Bi5SiS4 [I4/m]
functional: DFT (PBEsol)
volume: 25 Å³/atom